Cu2MoTe4 in I-42m | r²SCANh | magnetic moment: 0.00 μ_B/atom